{"formula": "gas-phase protolysis Pt(CH3)2(cod) + (CH3)3CNH2 → Pt((CH3)3CNH)(CH3)(cod) + CH4", "case": "cod: 1,5-cyclooctadiene", "xc": "PW6B95-D3(BJ)//ωB97X-D3(BJ)", "remark": "the same calculation in ωB97M-V missed its lab check on transition metals' reaction enthalpies", "ΔH_r(T = 298 K) [kJ mol⁻¹]": -6.7}
{"formula": "bimolecular gas-phase exchange Ti(CH₃)₂F₂ + Al(CH₃)₃ → Ti(CH₃)₃F + Al(CH₃)₂F", "xc": "CCSD(T)//ωB97X-D3(BJ)", "remark": "not checked against measurements", "ΔH_r(T = 298 K) [kJ mol⁻¹]": 16.4}
{"formula": "gas-phase oxidative addition MoHCp(CO)2 + CH3OH → MoH2(CH3O)Cp(CO)2", "xc": "PBE0-D3(BJ)//ωB97X-D3(BJ)", "remark": "the same calculation in ωB97M-V missed its lab check on transition metals' reaction enthalpies; a species has a lower, rearranged form", "ΔH_r(T = 298 K) [kJ mol⁻¹]": -41.1}
{"formula": "bimolecular gas-phase exchange SnH(CH₃)₃ + AlH₃ → SnH₂(CH₃)₂ + AlH₂(CH₃)", "xc": "CCSD(T)//ωB97X-D3(BJ)", "remark": "not checked against measurements", "ΔH_r(T = 298 K) [kJ mol⁻¹]": -14.2}
{"formula": "gas-phase protolysis Rh(acac)(cod) + (CH3)3CNH2 → Rh((CH3)3CNH)(cod) + Hacac", "case": "Hacac: acetylacetone (enol), acac: acetylacetonate, cod: 1,5-cyclooctadiene", "xc": "PW6B95-D3(BJ)//ωB97X-D3(BJ)", "remark": "the same calculation in ωB97M-V missed its lab check on transition metals' reaction enthalpies", "ΔH_r(T = 298 K) [kJ mol⁻¹]": 150.4}
{"formula": "the gas-phase protolysis Al(CH3)2F + HF → Al(CH3)F2 + CH4", "xc": "PW6B95-D3(BJ)//ωB97X-D3(BJ)", "ΔH_r(T = 298 K) [kJ mol⁻¹]": -187.5}
{"formula": "abstraction RhH(CO)₄(g) + NH₂(g) → Rh(CO)₄(g) + NH₃(g)", "xc": "ωB97M-V//ωB97X-D3(BJ)", "remark": "this method missed its lab check on transition metals' reaction enthalpies", "ΔH_r(T = 298 K) [kJ mol⁻¹]": -159.0, "Gibbs free energy of reaction at 100 °C and 1 bar [kJ mol⁻¹]": -160.2, "Gibbs free energy of reaction at 200 °C and 1 bar [kJ mol⁻¹]": -160.3, "Gibbs free energy of reaction at 300 °C and 1 bar [kJ mol⁻¹]": -160.2, "Gibbs free energy of reaction at 400 °C and 1 bar [kJ mol⁻¹]": -159.9}
{"formula": "Ta(CH₃)₃Cl₂ + CH₃SH → Ta(CH₃S)(CH₃)₂Cl₂ + CH₄ (gas-phase protonolysis)", "xc": "PW6B95-D3(BJ)//ωB97X-D3(BJ)", "remark": "the same calculation in ωB97M-V missed its lab check on transition metals' reaction enthalpies", "ΔH_r(T = 298 K) [kJ mol⁻¹]": -111.6}
{"formula": "the gas-phase oxidative addition IrH(PF3)3 + SiH2Cl2 → IrH(SiH2Cl)Cl(PF3)3", "xc": "ωB97M-V//ωB97X-D3(BJ)", "remark": "this method missed its lab check on transition metals' reaction enthalpies; the path may end in a higher isomer of the product", "ΔH_r(T = 298 K) [kJ mol⁻¹]": -75.9, "Gibbs free energy of reaction at 100 °C and 1 bar [kJ mol⁻¹]": -2.6, "Gibbs free energy of reaction at 200 °C and 1 bar [kJ mol⁻¹]": 17.8, "Gibbs free energy of reaction at 300 °C and 1 bar [kJ mol⁻¹]": 38.1, "Gibbs free energy of reaction at 400 °C and 1 bar [kJ mol⁻¹]": 58.3}
{"formula": "the gas-phase oxygen transfer RuCl2(CO)2 + N2O → RuOCl2(CO)2 + N2", "xc": "PW6B95-D3(BJ)//ωB97X-D3(BJ)", "remark": "the same calculation in ωB97M-V missed its lab check on transition metals' reaction enthalpies; spin-contaminated; a ground state's spin is unsure", "ΔH_r(T = 298 K) [kJ mol⁻¹]": -52.3}
{"formula": "gas-phase abstraction Pt(MeCp)(CH3)3 + CF3 → Pt(MeCp)(CH2)(CH3)2 + CHF3", "xc": "PW6B95-D3(BJ)//ωB97X-D3(BJ)", "remark": "the same calculation in ωB97M-V missed its lab check on transition metals' reaction enthalpies", "ΔH_r(T = 298 K) [kJ mol⁻¹]": -22.3}
{"formula": "bimolecular gas-phase exchange RuF₅ + Al(C₂H₅)₃ → Ru(C₂H₅)F₄ + Al(C₂H₅)₂F", "xc": "PW6B95-D3(BJ)//ωB97X-D3(BJ)", "remark": "not checked against measurements", "ΔH_r(T = 298 K) [kJ mol⁻¹]": -331.9}
{"formula": "the gas-phase protolysis GeH2(OH)2 + H2O → GeH(OH)3 + H2", "xc": "ωB97M-V//ωB97X-D3(BJ)", "ΔH_r(T = 298 K) [kJ mol⁻¹]": -39.8, "Gibbs free energy of reaction at 100 °C and 1 bar [kJ mol⁻¹]": -33.5, "Gibbs free energy of reaction at 200 °C and 1 bar [kJ mol⁻¹]": -32.2, "Gibbs free energy of reaction at 300 °C and 1 bar [kJ mol⁻¹]": -31.1, "Gibbs free energy of reaction at 400 °C and 1 bar [kJ mol⁻¹]": -30.3}
{"formula": "the gas-phase ligand exchange SnCl2 + BBr3 → SnBrCl + BBr2Cl", "xc": "r2SCAN-D4//ωB97X-D3(BJ)", "remark": "not checked against measurements", "ΔH_r(T = 298 K) [kJ mol⁻¹]": -22.8}
{"formula": "gas-phase protolysis Al(CH₃CH(CH₃)O)(CH₃)₂ + PH₃ → Al(CH₃)₂(PH₂) + CH₃CH(CH₃)OH", "xc": "ωB97M-V//ωB97X-D3(BJ)", "ΔH_r(T = 298 K) [kJ mol⁻¹]": 100.1, "Gibbs free energy of reaction at 100 °C and 1 bar [kJ mol⁻¹]": 90.2, "Gibbs free energy of reaction at 200 °C and 1 bar [kJ mol⁻¹]": 86.5, "Gibbs free energy of reaction at 300 °C and 1 bar [kJ mol⁻¹]": 82.7, "Gibbs free energy of reaction at 400 °C and 1 bar [kJ mol⁻¹]": 78.7}
{"formula": "bimolecular gas-phase exchange Ta(CH₃)₂Br₃ + Al(CH₃)₃ → Ta(CH₃)₃Br₂ + Al(CH₃)₂Br", "xc": "CCSD(T)//ωB97X-D3(BJ)", "remark": "not checked against measurements", "ΔH_r(T = 298 K) [kJ mol⁻¹]": -18.8}
{"formula": "the gas-phase oxidative addition Rh(C2H4)Cp + SiHCl3 → RhH(SiCl3)(C2H4)Cp", "xc": "PW6B95-D3(BJ)//ωB97X-D3(BJ)", "remark": "the same calculation in ωB97M-V missed its lab check on transition metals' reaction enthalpies", "ΔH_r(T = 298 K) [kJ mol⁻¹]": -199.5}
{"formula": "protonolysis channel of the gas-phase YCl₃ + CH₃CH(CH₃)OH reaction leading to Y(CH₃CH(CH₃)O)Cl₂ + HCl", "xc": "ωB97M-V//ωB97X-D3(BJ)", "remark": "this method missed its lab check on transition metals' reaction enthalpies", "ΔH_r(T = 298 K) [kJ mol⁻¹]": 27.0, "Gibbs free energy of reaction at 100 °C and 1 bar [kJ mol⁻¹]": 31.5, "Gibbs free energy of reaction at 200 °C and 1 bar [kJ mol⁻¹]": 33.4, "Gibbs free energy of reaction at 300 °C and 1 bar [kJ mol⁻¹]": 35.2, "Gibbs free energy of reaction at 400 °C and 1 bar [kJ mol⁻¹]": 37.0}
{"formula": "gas-phase protolysis Ti(NH2)2CpCl + NH3 → Ti(NH2)3Cp + HCl", "xc": "CCSD(T)//ωB97X-D3(BJ)", "remark": "the same calculation in ωB97M-V missed its lab check on transition metals' reaction enthalpies", "ΔH_r(T = 298 K) [kJ mol⁻¹]": 96.0}
{"formula": "the gas-phase ligand exchange Ir(acac)(cod) + TiCl4 → Ir(cod)Cl + Ti(acac)Cl3", "case": "acac: acetylacetonate, cod: 1,5-cyclooctadiene", "xc": "PW6B95-D3(BJ)//ωB97X-D3(BJ)", "remark": "not checked against measurements", "ΔH_r(T = 298 K) [kJ mol⁻¹]": 32.0}
{"formula": "abstraction Hf(CH₃O)₄(g) + Cl(g) → Hf(CH₃O)₃(HCHO)(g) + HCl(g)", "xc": "r2SCAN-D4//ωB97X-D3(BJ)", "remark": "the same calculation in ωB97M-V missed its lab check on transition metals' reaction enthalpies", "ΔH_r(T = 298 K) [kJ mol⁻¹]": -55.2}
{"formula": "gas-phase protolysis TaH3Cp2 + CH3CH2OH → TaH2(CH3CH2O)Cp2 + H2", "xc": "r2SCAN-D4//ωB97X-D3(BJ)", "remark": "the same calculation in ωB97M-V missed its lab check on transition metals' reaction enthalpies", "ΔH_r(T = 298 K) [kJ mol⁻¹]": -31.1}
{"formula": "the gas-phase ligand exchange HfF4 + GeH4 → HfHF3 + GeH3F", "xc": "PW6B95-D3(BJ)//ωB97X-D3(BJ)", "remark": "not checked against measurements", "ΔH_r(T = 298 K) [kJ mol⁻¹]": 159.4}
{"formula": "the gas-phase ligand exchange Ti(CH3)Br3 + Al(CH3)3 → Ti(CH3)2Br2 + Al(CH3)2Br", "xc": "r2SCAN-D4//ωB97X-D3(BJ)", "remark": "not checked against measurements", "ΔH_r(T = 298 K) [kJ mol⁻¹]": 9.0}